DFT results

stannite Ag2CdGeSe4, antisite germanium on the cadmium sublattice, at the chemical potential limit most favorable to the defect by r²SCAN+rVV10 with HSE06 band edges → defect formation energy ΔH_D,q (q = +2, E_F = E_V) 0.17 eV, defect formation energy ΔH_D,q (q = +1, E_F = E_V) 0.35 eV, defect formation energy ΔH_D,q (q = 0, E_F = E_V) 0.61 eV, defect formation energy ΔH_D,q (q = -1, E_F = E_V) 2.08 eV
La3CuSiS7 (space group P63), V on Cu's site, in the growth that favours it most by r²SCAN with HSE06 band edges (remark: further charges may be stable) → defect formation energy ΔH_D,q (q = +4, E_F = E_V) -1.82 eV, defect formation energy ΔH_D,q (q = +3, E_F = E_V) -2.09 eV, defect formation energy ΔH_D,q (q = +2, E_F = E_V) -1.92 eV, defect formation energy ΔH_D,q (q = +1, E_F = E_V) -0.85 eV
As4CdMgSn2 (space group I-4), antisite cadmium on the magnesium sublattice, at the chemical potential limit most favorable to the defect by r²SCAN+rVV10 with HSE06 band edges → defect formation energy ΔH_D,q (q = 0, E_F = E_V) 0.03 eV
Tl2SiS3 (space group P-1), Tl on S's site, site 2i at 0.13 0.51 0.23, in the growth that favours it most by r²SCAN+rVV10 with HSE06 band edges (remark: further charges may be stable) → defect formation energy ΔH_D,q (q = +3, E_F = E_V) -1.45 eV, defect formation energy ΔH_D,q (q = +2, E_F = E_V) -0.73 eV, defect formation energy ΔH_D,q (q = +1, E_F = E_V) 0.03 eV, defect formation energy ΔH_D,q (q = 0, E_F = E_V) 1.90 eV, defect formation energy ΔH_D,q (q = -1, E_F = E_V) 3.87 eV, defect formation energy ΔH_D,q (q = -2, E_F = E_V) 6.38 eV